r²SCAN+U predicts that CoRh2TiO6 (space group No. 146) has a saturation magnetization of 0.33 T. DFT-r2SCAN gives La4InGe (space group No. 11) a saturation magnetization of 0.033 T and a spin polarisation at the Fermi level of 27 %. DFT-r2SCAN gives BaLa2ScO5 (space group No. 71) a saturation magnetization of 0.067 T and a spin polarisation at the Fermi level of 27 %. DFT-r2SCAN predicts that NiPt (space group No. 12) has a saturation magnetization of 0.56 T and a spin polarisation at the Fermi level of -69 %. Experimentally, NiPt (disordered, Fm-3m) has a saturation moment per atom of 0.25 μB (disordered, vibrating sample magnetometer). DFT-r2SCAN gives FrEuF3 (space group No. 221) a saturation magnetization of 0.74 T and a spin polarisation at the Fermi level of 91 %. DFT-r2SCAN predicts that NiRh5Al6 (space group No. 71) has a saturation magnetization of 0.036 T and a spin polarisation at the Fermi level of 1 %. r²SCAN+rVV10 gives Ta2NbSe4S2 (space group No. 156) a saturation magnetization of 0.14 T and a spin polarisation at the Fermi level of -44 %. r²SCAN+U+rVV10 predicts that NaCu2MnBr6 (space group C2/c) has a saturation magnetization of 0.18 T and a spin polarisation at the Fermi level of 100 %. DFT-r2SCAN gives Eu3Ag2 (space group No. 127) a saturation magnetization of 1.70 T and a spin polarisation at the Fermi level of 43 %. DFT-r2SCAN gives La3In2Ga2 (space group C2/m) a saturation magnetization of 0.026 T and a spin polarisation at the Fermi level of 10 %. r²SCAN+rVV10 predicts that CsCuCrTe2Se (space group No. 11) has a saturation magnetization of 0.18 T and a spin polarisation at the Fermi level of 33 %. DFT-r2SCAN predicts that Mn3Al5 (space group No. 139) has a saturation magnetization of 0.29 T and a spin polarisation at the Fermi level of -24 %.